Calculated properties

crystal  space group  case  functional  remark  highest optical phonon frequency at Γ [1/cm]
Ga2AlB3N2P4  Cm  -  r²SCAN  without LO-TO splitting  914
monoclinic TlAuI2  C2/m  -  PBEsol  without LO-TO splitting  200
LuTi2Ga4  I4/mmm  +2.4% uniaxial strain along [001]  r²SCAN  without LO-TO splitting  293
trigonal In2GaNAs2  P3m1  -  SevenNet-l3i5 (machine-learned potential)  without LO-TO splitting  452
CaCdSi  F-43m  -  PBEsol  without LO-TO splitting  285
MnTiF6  Fm-3m  -  PBEsol  without LO-TO splitting  616
hexagonal Sn2PbSi  P-6m2  -  HSE06  without LO-TO splitting  417
Zn4S3Te  R3m  -1.5% uniaxial strain along [0001]  Stillinger-Weber (force field)  without LO-TO splitting  453
trigonal ordered MgS0.5Te0.5  P3m1  +2.25% (0001) biaxial strain  r²SCAN  without LO-TO splitting  344
tetragonal PdAuIn2  P4/mmm  -  r²SCAN  without LO-TO splitting  153
kotulskite (palladium monotelluride)  -  [1-100] axis strained by +2.4%, remaining dimensions unchanged  HSE06  without LO-TO splitting  179
trigonal KInS2  P3m1  -  AM05  without LO-TO splitting  284
triclinic C2INO  P-1  at p = 8 GPa  PET-OMat-S+D3(BJ) (machine-learned potential)  without LO-TO splitting  2259
monoclinic PbSnSSe  P2/m  +1.6% (010) biaxial strain  SOGGA  without LO-TO splitting  203
SrCaPt2Ga  Imm2  -  PET-MAD-S 1.6 (machine-learned potential)  without LO-TO splitting  205
trigonal HfTaGaC  P-3m1  -0.5% (11-20) biaxial strain  PET-MAD-S 1.6 (machine-learned potential)  without LO-TO splitting  606
orthorhombic ordered Sr0.5Ca0.5Ir2Ge2  Cmmm  -  PBEsol  without LO-TO splitting  269
hexagonal Hg3S2Se  P63mc  -  PBEsol  without LO-TO splitting  270
tetragonal Sc2RhZn  P4/mmm  -  PBEsol  without LO-TO splitting  264
monoclinic K2AgTlI4  P2/m  -  r²SCAN  without LO-TO splitting  137
monoclinic BeCdHgZnS4  Pm  -  PBEsol  without LO-TO splitting  512
rhombohedral Ca2PtGaO6  R-3  at p = 8 GPa  PBEsol  without LO-TO splitting  771
rhombohedral ordered Na0.5K0.5H  R3m  -  SevenNet-0 (machine-learned potential)  without LO-TO splitting  726
orthorhombic ZrPtZn2  Cmcm  -  MACE-MPA-0 (machine-learned potential)  doubtful: it relaxed to a cell whose proportions differ from the given one's by over 8%; without LO-TO splitting  209